Computed values

Q: What does r2SCAN+rVV10 give for polar orthorhombic (Pca21) HfO2 with Si on 6.25% of the cation sites ((001) film, -1% biaxial strain, one Hf30Si2O64 SQS, lowest-barrier unconstrained switching path found, 32 f.u.) (remark: not checked against measurements; the path passes a structure below both polar states)?
A: The ferroelectric switching barrier is 12.8 meV per formula unit.